Formula & Space group & System & Theory & Remark & Result \\
\hline
HfSiO4 on (001) silicon & - & model's 17 O atoms bonded to two Si in the amorphous HfSiO4 in a stack & PBEsol on HSE06 geometries & atoms' shifts narrowly missed their lab check; one small model of the interface & mean initial-state O 1s binding-energy shift (relative to the mean line inside the amorphous HfSiO4) 0.22 eV; lowest initial-state O 1s binding-energy shift (relative to the mean line inside the amorphous HfSiO4) -0.39 eV; highest initial-state O 1s binding-energy shift (relative to the mean line inside the amorphous HfSiO4) 0.71 eV \\
the reaction IrF* → Ir* + F* on Ir(211) precovered with 7.3 CO per nm² & - & 1.09 nm² cell & harmonic transition-state theory on optB88-vdW//rev-vdW-DF2 & the same calculation in rev-vdW-DF2 missed its lab check on clean surfaces' barriers; the layer rearranges into a lower form than its reference; the layer has a lower arrangement that the search missed & log10 of the backward rate constant in s⁻¹ (300 °C, per site at unit coverages) 10.7 \\
dehydrated amorphous SiO2 with strained, exposed Si sites and 1.4 free OH/nm² & - & Mo atom (in C6H18MoN3; bonded to 3 N, and to 3 O of the surface) of reacted Mo(NMe2)4 (split into C6H18MoN3 (on O) and C2H6N (on Si)), adsorbed at an areal density of 0.69/nm² & PBEsol ΔSCF on r²SCAN+rVV10 geometries & its lab check passed, but had no case like this; one small patch, and a learned potential made the glass; the surface is metastable, as it has a lower form; its calibration, in a metal, may not carry over; other products may be lower; less sure for a transition metal in a compound & core-level Mo 3d5/2 binding energy (from the vacuum level of the adsorbate-free surface, calibrated to one measured line) 233.98 eV \\
Sc at the Σ = 9 (221)[1-10] symmetric tilt grain boundary in fcc Cu & - & occupying Cu lattice sites, 1.3 solutes per nm² & r²SCAN + Landauer transport & this method missed its lab check on pure metals' clean boundaries; may not be converged & specific resistance added to the clean boundary's 0.065 fΩ m²; specific resistance 0.315 fΩ m²; mean electron reflection probability 26.4 %; Landauer conductance per area 0.8386 ×10¹⁵ S/m² \\
NbAs & I41md & free-standing 1.77 nm thick (001) film, 12 atomic layers, unlike faces with the top one Nb-terminated, with 8.3 H atoms/nm² adsorbed in an ordered layer on the top face & PBEsol on rescaled r²SCAN geometries & this method missed its lab check on elements' work functions & work function (mean of the top and bottom faces) 5.16 eV \\
the Σ11 (554)/(-1-18)[1-10] asymmetric tilt grain boundary in bcc Nb & - & - & PBEsol + Landauer transport & the same calculation in r2SCAN missed its lab check & specific resistance 0.657 fΩ m²; mean electron reflection probability (incident from the (554) grain) 55.3 %; mean electron reflection probability (incident from the (-1-18) grain) 56.4 %; Landauer conductance per area 0.8497 ×10¹⁵ S/m² \\
amorphous-phase Al2O3 & - & reaction Al-O + H2O → Al-OH + H-O of one molecule with one Al-O bond, a single typical 1.79 Å bond between the attacked Al (bound to 4 O) and the leaving O (bound to 3 Al, angles to the bond 125° and 134°) & r²SCAN+rVV10 & a learned potential made the glass; other bonds change too; the attacked bond doesn't fully break & zero-point correction to the transition-state energy (relative to the free gas and the empty glass) 0.14 eV; zero-point correction to the reaction energy (from the free gas and the empty glass) 0.15 eV \\
gas-phase dissociative ionization e⁻ + YH(OMe)2 → YH(OMe)⁺ + OCH3 + 2 e⁻ & - & - & r²SCAN-D4//ωB97X-D3(BJ) & not checked against measurements & thermochemical threshold energy at 0 K 10.40 eV \\
In(C4H3O4)(OH)(H2O)4⁺ (aq) & - & octahedral, singlet, ligand bound by 1 carboxyl O, protonated at carboxyl O; ligand, in any protonation state: maleate & B3LYP-D4/C-PCM with no outer waters & - & bond length from In to the ligand's carboxyl O 2.165 Å; bond length from In to hydroxide 2.047 Å; shortest bond length from In to water 2.237 Å; longest bond length from In to water 2.281 Å \\
monoclinic HfO2(-111) hydroxylated to 2.3 bridged and 2.3 terminal OH groups/nm² & - & C atom (bonded to 3 H and Al; C-Al 1.98 Å) of intact adsorbed AlMe2Cl, adsorbed at an areal density of 0.76/nm² & r²SCAN on r²SCAN+rVV10 geometries & - & Bader charge of C (ground state) -0.67 e; Bader charge of C (with the core hole, counting its charge) -1.36 e; adsorbate's gain of Bader electrons with the core hole (which overstates the charge transfer) 0.14 \\
TiN(100)-supported Co_6 cluster (bare support) & - & most stable cluster geometry obtained, surface reaction not included & r²SCAN+rVV10 & this method missed its lab check; the reference is hcp Co, though this method puts fcc lower & energy per atom relative to the bulk metal 1.34 eV \\
ALD surface step Si2H6* + Cl* → SiH3SiH2* + HCl* on the Ni-terminated δ-Ni2Si(100) slab (b < a < c convention) & - & - & harmonic transition-state theory on rev-vdW-DF2 & this method missed its lab check on barriers & log10 of the forward rate constant in s⁻¹ (200 °C, per site at unit coverages) 0.4; log10 of the forward rate constant in s⁻¹ (300 °C, per site at unit coverages) 2.6; log10 of the forward rate constant in s⁻¹ (400 °C, per site at unit coverages) 4.2 \\
gas-phase reaction AlH3 + HF → AlH2F + H2 & - & - & PBE0-D3(BJ) & - & magnitude of the transition state's imaginary frequency 446 cm-1; F-H distance in the transition state (breaking bond) 1.032 Å; Al-H distance in the transition state (breaking bond) 1.687 Å; H-H distance in the transition state (forming bond) 1.274 Å; Al-F distance in the transition state (forming bond) 1.980 Å \\
acid attack by aqueous H3O⁺ on the silicon nitride model cluster Si(NH2)3-NHSi(NH2)3 with hydrolysis of its Si–N bond & - & 3 additional explicit water molecules, 1 M etchant, associative pathway, not the lowest path found & LC-ωPBE-D3(BJ)/SMD//B3LYP-D4 & this method missed its lab check; ωB97M-V's Si-N barriers are far below those from measured etch rates & Gibbs energy barrier at 25 °C (largest rise from the reactants or any minimum reached first) 58.1 kJ/mol \\
indium gallium oxide (amorphous, 2 In per 1 Ga) & - & O atom (bonded to 1 In and 2 Ga; 3.68 Å from the defect) at interstitial H (charge +1; as a hydroxyl; nearest metals Ga at 2.5 Å, Ga at 2.6 Å, Ga at 2.6 Å, In at 2.8 Å and In at 2.9 Å) & DFT-r2SCAN & such values missed their lab check; a learned potential made the glass & quadrupole coupling C_Q of ¹⁷O 4.21 MHz; field-gradient asymmetry η 0.71 \\
wurtzite CdS & P63mc & Ta on Cd's site & DD-RSH-CAM & spin-orbit coupling matters here, and is left out; less sure for a partly filled d or f shell & transition level above valence band (+3/+2) 1.23 eV; transition level below conduction band (+3/+2) 1.58 eV; transition level above valence band (+2/+1) 1.74 eV; transition level below conduction band (+2/+1) 1.07 eV \\